With EAM (force field), we obtain for Zr4CoPd [I422, no. 97] a highest phonon frequency at q = 0 for the cell used in the calculation of 256.7 cm-1. With r2SCAN+D3(BJ), we obtain for TaNbF8 [Cmmm, no. 65] a highest phonon frequency at q = 0 for the cell used in the calculation of 658.6 cm-1 and a ΔE_mix vs. I4/mmm NbF4 and I4/mmm TaF4 of -25.20 meV per atom. Calculations on TaIrCoAl [R3m, no. 160] (-3% (110) biaxial strain, out-of-plane dimension fixed) with r2SCAN yield a highest phonon frequency at q = 0 for the cell used in the calculation of 354.9 cm-1, a maximum site-projected spin moment of 1.591 Bohr magnetons, an E_strained − E_unstrained of 47.91 meV per atom and an average in-plane normal stress (+ tensile, − compressive) of -19.25 GPa. Calculations on SnGeSi6 [Cm, no. 8] with PBEsol yield a highest phonon frequency at q = 0 for the cell used in the calculation of 499.7 cm-1 and a ΔE_mix vs. C2/m SnSi3 and C2/m GeSi3 of -0.264 meV per atom. With MACE-MPA-0 (machine-learned potential), we obtain for Tl2MnSnS4 [I-42m, no. 121] a highest phonon frequency at q = 0 for the cell used in the calculation of 336.6 cm-1. With r2SCAN+D3(BJ), we obtain for InBiS [C2/m] a highest phonon frequency at q = 0 for the cell used in the calculation of 278.4 cm-1. With MACE-MPA-0 (machine-learned potential), we obtain for Tl2HSeBr [P21/m, no. 11] (remark: doubtful: it relaxed to a cell whose proportions differ from the given one's by over 8%) a highest phonon frequency at q = 0 for the cell used in the calculation of 2095 cm-1. Calculations on RuAl3 [P42/mnm, no. 136] with r2SCAN yield a highest phonon frequency at q = 0 for the cell used in the calculation of 440.3 cm-1. Calculations on PoSe2 [C2/m] with optPBE-vdW yield a highest phonon frequency at q = 0 for the cell used in the calculation of 175.7 cm-1. Calculations on barium zirconate [R-3c, no. 167] with SevenNet-0 (machine-learned potential) yield a highest phonon frequency at q = 0 for the cell used in the calculation of 777.7 cm-1. Calculations on A15 W3Si with MACE-MPA-0 (machine-learned potential) yield a highest phonon frequency at q = 0 for the cell used in the calculation of 310.6 cm-1. Calculations on mercury telluride [P42/mnm, no. 136] with r2SCAN yield a highest phonon frequency at q = 0 for the cell used in the calculation of 135.4 cm-1. Calculations on Mg2La2CuAgP4 [Cm, no. 8] with HSE06 yield a highest phonon frequency at q = 0 for the cell used in the calculation of 341.2 cm-1 and a ΔE_mix vs. P3m1 MgLaCuP2 and P3m1 MgLaAgP2 of 0.418 meV per atom. Calculations on BaMgSe2 [Cm, no. 8] with PBEsol yield a highest phonon frequency at q = 0 for the cell used in the calculation of 255.4 cm-1. With r2SCAN, we obtain for CsRb2InBrCl3 [Pm, no. 6] a highest phonon frequency at q = 0 for the cell used in the calculation of 144.6 cm-1. Calculations on Li3BrCl2 [Imm2, no. 44] with PBEsol yield a highest phonon frequency at q = 0 for the cell used in the calculation of 378.9 cm-1. With PBEsol, we obtain for Ba2Y2Ag2S4TeSe [Amm2] a highest phonon frequency at q = 0 for the cell used in the calculation of 269.5 cm-1. Calculations on yttrium(III) selenide [Fddd, no. 70] with r2SCAN yield a highest phonon frequency at q = 0 for the cell used in the calculation of 229.7 cm-1. Calculations on Tl3VSe2S2 [Fmm2, no. 42] with r2SCAN yield a highest phonon frequency at q = 0 for the cell used in the calculation of 471.8 cm-1 and a ΔE_mix vs. I-43m Tl3VS4 and I-43m Tl3VSe4 of -1.818 meV per atom. Calculations on NaAgCd4Ga2Se8 [Pm] with HSE06 yield a highest phonon frequency at q = 0 for the cell used in the calculation of 258.1 cm-1 and a ΔE_mix vs. Pmn21 AgCd2GaSe4 and Pmn21 NaCd2GaSe4 of 1.918 meV per atom. Calculations on Nb2CN [Imm2, no. 44] with MACE-MPA-0 (machine-learned potential) yield a highest phonon frequency at q = 0 for the cell used in the calculation of 551.9 cm-1 and a ΔE_mix vs. P-6m2 NbN and P-6m2 NbC of 56.55 meV per atom. Calculations on Li2SnGeSe3S [Cm, no. 8] with HSE06 yield a highest phonon frequency at q = 0 for the cell used in the calculation of 366.0 cm-1. Calculations on TiAu2 [I4/mmm, no. 139] with MACE-MPA-0 (machine-learned potential) yield a highest phonon frequency at q = 0 for the cell used in the calculation of 232.1 cm-1. With MACE-MPA-0 (machine-learned potential), we obtain for CaAu2In [I4/mmm, no. 139] a highest phonon frequency at q = 0 for the cell used in the calculation of 178.1 cm-1.